Calculations on TaNb₅As₂P₄ (P1) with DFT-LDA (remark: doubtful: it includes the strain energy of another functional's geometry) yield an E_mix (ref. Nb₃AsP₂ and Ta₃AsP₂, both Fdd2) of -0.237 meV/atom.